First-principles data

The reaction AsH2* + H* → AsH* + H2(g) (elimination from an adsorbed fragment; the group's H leaves with the other site's H, and its As atom bonds to that site) at the two atoms of one dimer (Si-AsH2 and Si-H) on otherwise hydrogen-terminated Si(001) 2x1 surface (2.36 nm² surface cell) was studied in transition-state theory on HSE06-D3(BJ)//r2SCAN+rVV10 with a ωB97M-V cluster correction (remark: not checked against measurements; a structure isn't fully relaxed), where its log10 of the rate constant in s⁻¹ at 400 °C equals -4.1, its log10 of the rate constant in s⁻¹ at 600 °C equals 0.3, its log10 of the rate constant in s⁻¹ at 800 °C equals 3.0 and its log10 of the rate constant in s⁻¹ at 1000 °C equals 4.9.

Within transition-state theory on rev-vdW-DF2//r2SCAN+rVV10, the etch step (*O)3Si(OH) + HF(g) + HF(g) → (*O)2SiF(OH) + *OH + HF(g) (HF breaking the Si-O back bond, with a second HF as the proton's relay) on amorphous SiO2 with a free OH density of 1.4 nm⁻² (initial d(Si-O) = 1.62, 1.63, 1.65, 1.66 Å at the reacting Si, 1.66 Å bond broken, cell area 1.45 nm²) (remark: r2SCAN+rVV10 missed its lab check on barriers; a higher saddle may lie on the way; a lower adsorbed state, with the proton already passed, may exist; one patch of a glass that a learned potential made; one site of one small amorphous model; the surface is metastable, as it has a lower form) is found to have a log10 of the rate constant in s⁻¹ for passage from the adsorbed state through the TS at 25 °C of -1.7, a log10 of the rate constant in s⁻¹ for passage from the adsorbed state through the TS at 250 °C of 4.5 and a log10 of the rate constant in s⁻¹ for passage from the adsorbed state through the TS at 600 °C of 7.8.

Within transition-state theory on rev-vdW-DF2//r2SCAN+rVV10, the reaction O-H* + Ta(NtBu)(NEt2)3 → O-Ta(NtBu)(NEt2)2* + HNEt2 (first ligand exchange) on OH-terminated amorphous InGaZnO4 (6.9 OH/nm²) (1.16 nm² surface cell) (remark: r2SCAN+rVV10 missed its lab check on barriers; crowded by its periodic images; one patch of a glass that a learned potential made) is found to have a common logarithm of the rate constant in s⁻¹ for the adsorbed reactant to cross the barrier at 100 °C of 9.6, a common logarithm of the rate constant in s⁻¹ for the adsorbed reactant to cross the barrier at 200 °C of 10.1, a common logarithm of the rate constant in s⁻¹ for the adsorbed reactant to cross the barrier at 300 °C of 10.3 and a common logarithm of the rate constant in s⁻¹ for the adsorbed reactant to cross the barrier at 400 °C of 10.5.

Within transition-state theory on HSE06-D3(BJ)//r2SCAN+rVV10, the reaction AsH2C(CH3)3(g) → AsHC(CH3)3* + H* (dissociative adsorption) at two bonded surface atoms (bare Ge and bare Ge) on Ge(110) surface with its remaining dangling bonds terminated by H (1.36 nm² surface cell) (remark: r2SCAN+rVV10 missed its lab check on barriers) is found to have a common logarithm of the rate constant in s⁻¹ for the adsorbed reactant to cross the barrier at 300 °C of 6.1, a common logarithm of the rate constant in s⁻¹ for the adsorbed reactant to cross the barrier at 400 °C of 7.1 and a common logarithm of the rate constant in s⁻¹ for the adsorbed reactant to cross the barrier at 500 °C of 7.9.

The ligand transfer F* + TiCl4 → Cl* + TiFCl3, which hands Cl to a top La atom (originally bonded to 9 F) on (0001) facet of LaF3 (1.33 nm² surface cell) was studied in transition-state theory on r2SCAN+rVV10 (remark: this method missed its lab check on barriers; a higher saddle may lie on the way; other bonds change too; the products lie above the transition state; the saddle may be that of another motion), where its lg(k/s⁻¹) at 150 °C, reactant already adsorbed equals 7.1, its lg(k/s⁻¹) at 250 °C, reactant already adsorbed equals 8.0 and its lg(k/s⁻¹) at 350 °C, reactant already adsorbed equals 8.7.

Within transition-state theory on r2SCAN+rVV10, the reaction Cl* + H* → HCl(g) (recombinative desorption; both atoms leave one Ge atom) with both atoms from the first of two neighbouring top atoms that aren't dimerised (GeH-Cl and GeH-H) on otherwise H-covered Si(001)-2×1, with its top three layers of Ge (2.36 nm² surface cell) (remark: this method missed its lab check on barriers) is found to have a log10 of the rate constant in s⁻¹ at 400 °C of 0.6, a log10 of the rate constant in s⁻¹ at 600 °C of 3.7, a log10 of the rate constant in s⁻¹ at 800 °C of 5.6 and a log10 of the rate constant in s⁻¹ at 1000 °C of 6.9.

The reaction Sn (adatom) + Ge (top layer) → Sn (top layer) + Ge (adatom) (an adatom's exchange into the top layer) on clean Ge(001)-(2×1) (2.56 nm² surface cell) was studied in transition-state theory on RPBE//r2SCAN+rVV10 (remark: not checked against measurements; its electronic state is in doubt), where its log10 of the rate constant in s⁻¹ at 300 °C equals 7.0, its log10 of the rate constant in s⁻¹ at 400 °C equals 7.9 and its log10 of the rate constant in s⁻¹ at 500 °C equals 8.5.

Within transition-state theory on RPBE//r2SCAN+rVV10, the reaction MoCl4* → MoCl3* + Cl* (further dissociation; following MoCl5 → MoCl4* + Cl*; the grafted Mo is bonded to three Cu of the surface) on unpassivated Cu(111) surface (0.88 nm² surface cell) (remark: not checked against measurements; a lower path may exist; the saddle may be that of another motion) is found to have a log10 of the rate constant in s⁻¹ at 100 °C of 7.8, a log10 of the rate constant in s⁻¹ at 200 °C of 8.9, a log10 of the rate constant in s⁻¹ at 300 °C of 9.6 and a log10 of the rate constant in s⁻¹ at 400 °C of 10.1.

Within transition-state theory on HSE06-D3(BJ)//r2SCAN+rVV10, the reaction N-MoCl4* + N2H4 → N-MoCl3(NHNH2)* + HCl (co-reactant's ligand exchange; following N-H* + MoCl5 → N-MoCl4* + HCl; the grafted Mo is bonded to one N of the surface; one surface proton has also moved) on β-Si3N4(0001) bearing 6.0 NH2 groups and 6.0 NH groups per nm² (1.50 nm² surface cell) (remark: r2SCAN+rVV10 missed its lab check on barriers; a lower path may exist; the products lie above the transition state; the saddle may be that of another motion) is found to have a common logarithm of the rate constant in s⁻¹ for the adsorbed reactant to cross the barrier at 300 °C of 4.0 and a common logarithm of the rate constant in s⁻¹ for the adsorbed reactant to cross the barrier at 400 °C of 5.4.

Within transition-state theory on r2SCAN+rVV10, the reaction SiH3CH3(g) → SiH2CH3* + H* (dissociative adsorption; SiH2CH3 goes to the Si atom and H to the Ga atom) at the two atoms of one dimer (bare Si and bare Ga) on clean Si(001)-(2×1) (2.36 nm² surface cell) (remark: this method missed its lab check on barriers; a lower path may exist) is found to have a common logarithm of the rate constant in s⁻¹ for the adsorbed reactant to cross the barrier at 800 °C of 9.5 and a common logarithm of the rate constant in s⁻¹ for the adsorbed reactant to cross the barrier at 1000 °C of 10.0.

Within transition-state theory on RPBE//r2SCAN+rVV10, the reaction Ge (adatom) + In (top layer) → Ge (top layer) + In (adatom) (an adatom's exchange into the top layer) on InN(11-20) clean surface (1.40 nm² surface cell) (remark: not checked against measurements) is found to have a log10 of the rate constant in s⁻¹ at 400 °C of 8.0, a log10 of the rate constant in s⁻¹ at 550 °C of 8.9 and a log10 of the rate constant in s⁻¹ at 700 °C of 9.5.

The reaction O-Hf(NEtMe)3* → O-HfH(NEtMe)2* + MeN=CHMe (β-hydride elimination; following O-H* + Hf(NEtMe)4 → O-Hf(NEtMe)3* + HNEtMe; the grafted Hf is bonded to two O of the surface) on hydroxylated monoclinic HfO2(-111) surface with terminal and bridging OH densities of 2.3 and 2.3 nm⁻², respectively (1.31 nm² surface cell) was studied in transition-state theory on RPBE//r2SCAN+rVV10 (remark: not checked against measurements; the products lie above the transition state), where its log10 of the rate constant in s⁻¹ at 100 °C equals -13.4, its log10 of the rate constant in s⁻¹ at 200 °C equals -7.8, its log10 of the rate constant in s⁻¹ at 300 °C equals -4.1 and its log10 of the rate constant in s⁻¹ at 400 °C equals -1.5.

Within transition-state theory on rev-vdW-DF2//r2SCAN+rVV10, the reaction H* + H* → H2(g) (recombinative desorption) at the two atoms of one dimer (Si-H and Si-H) on H-covered Si0.75Ge0.25(001)-2×1 (2.41 nm² cell) (remark: r2SCAN+rVV10 missed its lab check on barriers; one random arrangement of the alloy) is found to have a log10 of the rate constant in s⁻¹ at 400 °C of -4.8, a log10 of the rate constant in s⁻¹ at 600 °C of -0.6, a log10 of the rate constant in s⁻¹ at 800 °C of 2.0 and a log10 of the rate constant in s⁻¹ at 1000 °C of 3.8.

Within transition-state theory on ωB97M-V//r2SCAN+rVV10, the reaction O-H* + SnMe4 → O-SnMe3* + CH4 (first ligand exchange) on hydroxylated β-Ga2O3(010) with 5.8 terminal and 5.8 bridging OH/nm² (1.37 nm² surface cell) (remark: r2SCAN+rVV10 missed its lab check on barriers) is found to have a common logarithm of the rate constant in s⁻¹ for the adsorbed reactant to cross the barrier at 100 °C of -6.7, a common logarithm of the rate constant in s⁻¹ for the adsorbed reactant to cross the barrier at 200 °C of -2.7, a common logarithm of the rate constant in s⁻¹ for the adsorbed reactant to cross the barrier at 300 °C of 0.0 and a common logarithm of the rate constant in s⁻¹ for the adsorbed reactant to cross the barrier at 400 °C of 1.8.

Within transition-state theory on RPBE//r2SCAN+rVV10, the reaction H* + H* → H2(g) (recombinative desorption) at neighbouring atoms of two dimers in one row (Si-H and Si-H) on H-covered Si(001)-2×1, with one Sb atom in the nearest like top site that isn't bonded to the site (no H on Sb, 2.36 nm² surface cell) (remark: r2SCAN+rVV10 missed its lab check on barriers) is found to have a log10 of the rate constant in s⁻¹ at 400 °C of -1.6, a log10 of the rate constant in s⁻¹ at 600 °C of 2.0, a log10 of the rate constant in s⁻¹ at 800 °C of 4.3 and a log10 of the rate constant in s⁻¹ at 1000 °C of 5.9.

The reaction O-H* + Ti(OiPr)4 → O-Ti(OiPr)3* + iPrOH (first ligand exchange) on OH-terminated amorphous Ta2O5 (4.7 OH/nm²) (1.27 nm² surface cell) was studied in transition-state theory on rev-vdW-DF2//r2SCAN+rVV10 (remark: r2SCAN+rVV10 missed its lab check on barriers; one patch of a glass that a learned potential made; the products lie above the transition state), where its common logarithm of the rate constant in s⁻¹ for the adsorbed reactant to cross the barrier at 100 °C equals 5.6, its common logarithm of the rate constant in s⁻¹ for the adsorbed reactant to cross the barrier at 200 °C equals 7.1, its common logarithm of the rate constant in s⁻¹ for the adsorbed reactant to cross the barrier at 300 °C equals 8.1 and its common logarithm of the rate constant in s⁻¹ for the adsorbed reactant to cross the barrier at 400 °C equals 8.8.

Within transition-state theory on rev-vdW-DF2//r2SCAN+rVV10, the reaction TiCl4 → TiCl3* + Cl* (dissociative adsorption) on unpassivated Rh(111) surface (0.99 nm² surface cell) (remark: r2SCAN+rVV10 missed its lab check on barriers; its electronic state is in doubt; r2SCAN+rVV10's magnetism here may be an artefact) is found to have a common logarithm of the rate constant in s⁻¹ for the adsorbed reactant to cross the barrier at 100 °C of 10.7, a common logarithm of the rate constant in s⁻¹ for the adsorbed reactant to cross the barrier at 200 °C of 11.1, a common logarithm of the rate constant in s⁻¹ for the adsorbed reactant to cross the barrier at 300 °C of 11.3 and a common logarithm of the rate constant in s⁻¹ for the adsorbed reactant to cross the barrier at 400 °C of 11.5.

The reaction NH3(g) → NH2* + H* (dissociative adsorption; NH2 goes to the Ga atom and H to the N atom) at two bonded surface atoms (bare Ga and bare N) on clean GaN(10-10) under −3.0% biaxial strain (1.24 nm² surface cell) was studied in transition-state theory on RPBE//r2SCAN+rVV10 (remark: r2SCAN+rVV10 missed its lab check on barriers), where its common logarithm of the rate constant in s⁻¹ for the adsorbed reactant to cross the barrier at 700 °C equals 9.3, its common logarithm of the rate constant in s⁻¹ for the adsorbed reactant to cross the barrier at 900 °C equals 10.0 and its common logarithm of the rate constant in s⁻¹ for the adsorbed reactant to cross the barrier at 1100 °C equals 10.5.

The etch step *CoCl2 + *Cl → CoCl3(g) (the Co is an adatom, and takes Cl from the terrace) on Cl-covered Co(0001) (1.2 Cl atoms per nm² on the terrace) (0.84 nm² surface cell) was studied in transition-state theory on rev-vdW-DF2//r2SCAN+rVV10 (remark: not checked against measurements; a higher saddle may lie on the way; the products lie above the transition state; the saddle may be that of another motion), where its log10 of the rate constant for crossing the barrier (in s⁻¹) at 25 °C equals 5.2, its log10 of the rate constant for crossing the barrier (in s⁻¹) at 250 °C equals 8.5 and its log10 of the rate constant for crossing the barrier (in s⁻¹) at 600 °C equals 10.3.

The reaction H* + H* → H2(g) (recombinative desorption) at the two atoms of one dimer (Si-H and Si-H) on Si(001)-2×1 surface with a single subsurface C atom beneath the reactive site, otherwise clean (2.36 nm² surface cell) was studied in transition-state theory on rev-vdW-DF2//r2SCAN+rVV10 (remark: r2SCAN+rVV10 missed its lab check on barriers; a lower path may exist), where its log10 of the rate constant in s⁻¹ at 400 °C equals -4.5, its log10 of the rate constant in s⁻¹ at 600 °C equals -0.3, its log10 of the rate constant in s⁻¹ at 800 °C equals 2.3 and its log10 of the rate constant in s⁻¹ at 1000 °C equals 4.1.

The etch step *Mo + *I → MoI(g) (the Mo is an adatom, and takes I from the terrace) on I-covered Mo(110) (0.9 I atoms per nm² on the terrace) (1.12 nm² surface cell) was studied in transition-state theory on r2SCAN+rVV10 (remark: not checked against measurements; the products lie above the transition state), where its log10 of the rate constant for crossing the barrier (in s⁻¹) at 25 °C equals 7.5, its log10 of the rate constant for crossing the barrier (in s⁻¹) at 250 °C equals 9.6 and its log10 of the rate constant for crossing the barrier (in s⁻¹) at 600 °C equals 10.8.

Within transition-state theory on RPBE//r2SCAN+rVV10, the etch step *WF + *F → WF2(g) (the W is an adatom, and takes F from the terrace) on W(110) with 3.5 F per nm² on its terrace (1.13 nm² cell) (remark: not checked against measurements; the products lie above the transition state) is found to have a log10 of the rate constant for crossing the barrier (in s⁻¹) at 25 °C of 4.9, a log10 of the rate constant for crossing the barrier (in s⁻¹) at 250 °C of 8.3 and a log10 of the rate constant for crossing the barrier (in s⁻¹) at 600 °C of 10.1.

Within transition-state theory on r2SCAN+rVV10, the reaction SiH2Cl2(g) → SiHCl2* + H* (dissociative adsorption; SiHCl2 goes to the As atom and H to the Si atom) at the two atoms of one dimer (bare Si and bare As) on clean Si(001)-(2×1) (2.36 nm² surface cell) (remark: this method missed its lab check on barriers) is found to have a common logarithm of the rate constant in s⁻¹ for the adsorbed reactant to cross the barrier at 800 °C of 8.4 and a common logarithm of the rate constant in s⁻¹ for the adsorbed reactant to cross the barrier at 1000 °C of 8.9.

Within transition-state theory on r2SCAN+rVV10, the reaction CH3* + H* → CH4(g) (recombinative desorption) at two neighbouring top atoms (B-CH3 and Ga-H) on H-terminated GaN(0001) apart from the reaction site (three out of four top-layer atoms carry H, 1.05 nm² simulation cell) (remark: this method missed its lab check on barriers) is found to have a log10 k (s⁻¹) for barrier crossing starting from an intermediate, 700 °C of 1.2, a log10 k (s⁻¹) for barrier crossing starting from an intermediate, 900 °C of 3.3 and a log10 k (s⁻¹) for barrier crossing starting from an intermediate, 1100 °C of 4.8.